DFT results

monoclinic CoNiSb₆ (C2/m, monoclinic) by r2SCAN+rVV10 → ΔEf -0.1 eV per atom
orthorhombic Rh₅Sn₃ (Pbam, orthorhombic) by DFT-r2SCAN → shear modulus of elasticity 62 GPa, Young's modulus 168 GPa
tetragonal Y₂PdAl (P4/mmm, tetragonal) by DFT-r2SCAN → ρ 5.74 g/cm^3, decomposition energy (negative if stable) 45 meV atom⁻¹, E_coh 4.64 eV per atom, Fermi-level density of states 0.49 per eV per atom
rhombohedral GaSiSe (R-3m, rhombohedral) by DFT-HSE06 → theoretical band gap 1.6 eV
monoclinic LaP₇ (P2₁/c, monoclinic), start: r²SCAN by GW (G0W0 from r2SCAN) → theoretical band gap 1.4 eV
YPtSi (Pnma), (201) surface by DFT-r2SCAN → surface energy γ 1.5 J m⁻²
rhombohedral Y₃BiO₆ (R-3, rhombohedral) by DFT-r2SCAN → depth of the hole polaron level 1.76 eV, self-trapping energy for holes 0.781 eV
(001)-oriented monoclinic Ba₂Ru₃O₁₀ surface (C2/m, monoclinic) by RPBE (remark: relaxed again into space group P-1) → CH₃ adsorption energy (RPBE) 0.45 eV
tetragonal LiGaPo₂ (I-42d, tetragonal) by DFT-r2SCAN → shear modulus of elasticity 11 GPa, Young's modulus 29 GPa
CaLaMnNbO6 (Pc) by r2SCAN+U → ΔEf -3.2 eV per atom
tetragonal Lu₂PtN₂ (I4/mmm, tetragonal), Vac_N× by DFT-r2SCAN → M_tot(with vacancy) − M_tot(pristine) 0.00 μ_B
(10-10)-oriented hexagonal Cr₃AlC₂ surface (P6₃/mmc, hexagonal) by DFT-r2SCAN → surface energy γ 1.7 J m⁻²
orthorhombic ZrTi₂Al (Amm2, orthorhombic), Oᵢ by DFT-r2SCAN → binding energy of an extra oxygen atom to the host lattice 5.76 eV, ΔV on adding one O atom 3.3 Å3, change in total magnetic moment of the cell on adding one O atom 0.23 μ_B
orthorhombic Al₂Mo₃O₁₂ by DFT-HSE06 → theoretical smallest valence-to-conduction band separation at the same k-point 5.34 eV
Mg7NbO6(O2)5 (R3) by DFT-r2SCAN → bulk modulus B0 131 GPa
Cd4MnTeSe4 (I-4) by DFT-HSE06 → theoretical smallest valence-to-conduction band separation at the same k-point 1.48 eV, theoretical electronic band gap Eg with SOC included 1.35 eV